compound & space group & theory & result \\
\hline
Cr$_6$PdPtN$_2$ & Fm-3m, cubic & MS-B86bl & density of states within about 0.4 eV of the Fermi level 1.218 states/eV per atom \\
SrZn$_2$Pd$_3$ & P6/mmm, hexagonal & r2SCAN+SOC & density of states within about 0.4 eV of the Fermi level 0.303 states/eV per atom \\
WRe3S6Te2 & P3m1 & optB86b-vdW & density of states within about 0.4 eV of the Fermi level 0.595 states/eV per atom; spin polarisation near the Fermi level 5.84 %; largest spin moment on one atom 0.293 μB \\
Co$_2$NiIn$_3$ & P4/mmm, tetragonal & AM05 & density of states within about 0.4 eV of the Fermi level 0.775 states/eV per atom; spin polarisation near the Fermi level -15.66 %; largest spin moment on one atom 0.608 μB \\